Calculated properties

Task: estimate the PBEsol on HSE06 geometries result for a complex of a F atom occupying an O lattice site and a Ti atom occupying a Zr lattice site in monoclinic ZrO2 (space group P21/c, No. 14) (charge 0, spin 1/2, on the O site with 3 Zr at a mean 2.09 Å, about C1 symmetry, nucleus: Zr with 7 O at 2.07 to 2.26 Å, 3.41 Å from the atom with the most spin) (remark: hardly checked against measurements for such a metal; the isotropic part lacks core polarization).
Answer: ⁹¹Zr dipolar hyperfine term T (A∥ = a_iso + 2T) 0.04 MHz